Crystal  Case  Method  Remark  Result
elementary step H2* → 2 H* on the Si-terminated (111) surface of NiSi2 bearing 13.0 preadsorbed Ni per nm²  1.15 nm² cell  harmonic transition-state theory on optB88-vdW//rev-vdW-DF2  the same calculation in rev-vdW-DF2 missed its lab check on clean surfaces' barriers  log10 of the forward rate constant in s⁻¹ at 200 °C 8.0; log10 of the forward rate constant in s⁻¹ at 300 °C 8.8; log10 of the forward rate constant in s⁻¹ at 400 °C 9.4; log10 of the reverse rate coefficient in s⁻¹ per surface site at 300 °C, for unit coverages of the reacting species 12.5; log10 of the reaction probability per gas-surface collision at 300 °C -1.9
breakup of Ni(acac)* into adsorbed Ni and adsorbed acac on Ni/Si-terminated NiSi(111)  acac: acetylacetonate  harmonic transition-state theory on rev-vdW-DF2  this method missed its lab check on barriers; no saddle was found on the path  log10 of the forward rate constant in s⁻¹ at 200 °C 11.6; log10 of the forward rate constant in s⁻¹ at 300 °C 11.9; log10 of the forward rate constant in s⁻¹ at 400 °C 12.2; log10 of the reverse rate coefficient in s⁻¹ per surface site at 300 °C, for unit coverages of the reacting species 9.5